{"formula": "Zr3VCN", "sg": "Imm2", "xc": "hybrid DFT (HSE06)", "average volume per atom [Å^3/atom]": 15.2}
{"formula": "Si₃O₄", "sg": "Pbam", "xc": "DFT (r2SCAN)", "average volume per atom [Å^3/atom]": 10.0}
{"formula": "Sc₂Cd", "sg": "P6₃/mmc", "xc": "r2SCAN+rVV10", "average volume per atom [Å^3/atom]": 22.6}
{"formula": "ordered Mg₀.₆Zn₀.₄O", "sg": "R3̄m", "xc": "PET-OMat-S (machine-learned potential)", "average volume per atom [Å^3/atom]": 9.9}
{"formula": "Ga₅AlP₄As₂", "sg": "P3m1", "case": "-1% axial strain in the [112̄0] direction", "xc": "WC", "average volume per atom [Å^3/atom]": 21.5}
{"formula": "PbSi₅C₆", "sg": "Pmm2", "xc": "HISS", "average volume per atom [Å^3/atom]": 11.1}
{"formula": "NiO₂F₂", "sg": "P1̄", "case": "-1.2% axial strain in the [010] direction", "xc": "r2SCAN+rVV10", "average volume per atom [Å^3/atom]": 10.7}
{"formula": "Al₄NAs₃", "sg": "Amm2", "case": "under biaxial strain of +0.5% in the (001) plane", "xc": "SevenNet-l3i5 (machine-learned potential)", "average volume per atom [Å^3/atom]": 19.6}